Calculated properties

EuRuOsP2 (I-4m2) by DFT-r2SCAN -> average Bader charge of Eu 1.42 e, average Bader charge of Ru -0.16 e, average Bader charge of Os -0.33 e, average Bader charge of P -0.47 e
CaRuVO6 (P-31c) by DFT-r2SCAN -> V–O nearest-neighbor distance 1.87 Å, Ru–O nearest-neighbor distance 1.94 Å, Ca–O nearest-neighbor distance 2.37 Å